## Ca6Mg2O (111) surface [Fm-3m, #225], 11.7 Å thick layer
hybrid DFT (HSE06) results
electronic density of states near the Fermi level (within about 0.2 eV): 0.570 states/eV per atom

## TaFe4Al3 (110) surface [P4/mmm, #123], 10.3 Å thick layer
DFT (r2SCAN) results
remark: doubtful
electronic density of states near the Fermi level (within about 0.2 eV): 0.595 states/eV per atom
spin polarization near the Fermi level: -20.56 %
largest single-site spin moment (m_max): 2.600 Bohr magnetons

## TaPdZn2 [P4/mmm, #123]
hybrid DFT (HSE06) results
electronic density of states near the Fermi level (within about 0.2 eV): 0.286 states/eV per atom
average electron speed at the Fermi level: 6.959 10⁵ m/s

## Zr3ZnN (110) surface [Cmcm, #63], 9.5 Å thick layer
DFT (r2SCAN) results
electronic density of states near the Fermi level (within about 0.2 eV): 0.859 states/eV per atom

## IrAl2 [P-62m, #189]
TM results
electronic density of states near the Fermi level (within about 0.2 eV): 0.239 states/eV per atom

## MoNi2Si3 [R3m, #160]
hybrid DFT (HSE06) results
electronic density of states near the Fermi level (within about 0.2 eV): 0.343 states/eV per atom

## Pd6SnTe2 (100) surface [I4mm, #107], 8.0 Å thick layer
DFT (PBEsol) results
electronic density of states near the Fermi level (within about 0.2 eV): 0.579 states/eV per atom

## Rh3Ni2CuAl6 (001) surface [C2/m, #12], 6.2 Å thick layer
hybrid DFT (HSE06) results
remark: doubtful
electronic density of states near the Fermi level (within about 0.2 eV): 0.350 states/eV per atom